DFT results

LDA run on ordered HfS₁.₅Se₀.₅ (#6), -2.25% (100) biaxial strain finished: E_strained − E_unstrained = 13.22 meV atom⁻¹, direction-averaged in-plane stress σ_ip (positive for tension) = -4.178 GPa
MACE-MPA-0 (machine-learned potential) run on K₃TaSeTe₃ (#160), +0.8% [1-100] uniaxial strain finished: E_strained − E_unstrained = 0.079 meV atom⁻¹, σ_uniaxial (tensile > 0) = 0.088 GPa
r2SCAN run on Na₂TlNbO₄ (#121), -1% (001) biaxial strain finished: E_strained − E_unstrained = 0.677 meV atom⁻¹, direction-averaged in-plane stress σ_ip (positive for tension) = -0.646 GPa
EAM (force field) run on A15 Ta₃Au, +0.5% (001) biaxial strain finished: E_strained − E_unstrained = 0.905 meV atom⁻¹, direction-averaged in-plane stress σ_ip (positive for tension) = 1.526 GPa
SevenNet-l3i5 (machine-learned potential) run on YGaAl₃N₅ (#44), +1% (100) biaxial strain finished: E_strained − E_unstrained = 2.671 meV atom⁻¹, direction-averaged in-plane stress σ_ip (positive for tension) = 3.477 GPa
vdW-DF3-opt1 run on In3Al2As5 (R3m), +3% uniaxial strain along [0001] finished: E_strained − E_unstrained = 7.056 meV atom⁻¹, σ_uniaxial (tensile > 0) = 2.946 GPa
LDA run on CsYIn₂I₄Br₂ (#1), +1% [001] uniaxial strain (remark: doubtful: it relaxed to a cell whose proportions differ from the given one's by over 8%) finished: E_strained − E_unstrained = -0.687 meV atom⁻¹, σ_uniaxial (tensile > 0) = -0.057 GPa
rev-vdW-DF2 run on Te₂Se (#160), -3% (0001) biaxial strain finished: E_strained − E_unstrained = 13.27 meV atom⁻¹, direction-averaged in-plane stress σ_ip (positive for tension) = -2.400 GPa
PBEsol run on ordered Cd₀.₅Zn₀.₅S (#160), -0.8% [0001] uniaxial strain finished: E_strained − E_unstrained = 0.476 meV atom⁻¹, σ_uniaxial (tensile > 0) = -0.748 GPa
PBEsol run on Sc₂AlN₃ (#139), +0.75% [001] uniaxial strain finished: E_strained − E_unstrained = 0.566 meV atom⁻¹, σ_uniaxial (tensile > 0) = 2.457 GPa
SCAN run on Si₇C (#25), -1.2% [010] uniaxial strain finished: E_strained − E_unstrained = 1.740 meV atom⁻¹, σ_uniaxial (tensile > 0) = -2.682 GPa
vdW-DF2 run on ZnGa₄P₄S (#160), +1.5% (11-20) biaxial strain finished: E_strained − E_unstrained = 3.871 meV atom⁻¹, direction-averaged in-plane stress σ_ip (positive for tension) = 1.989 GPa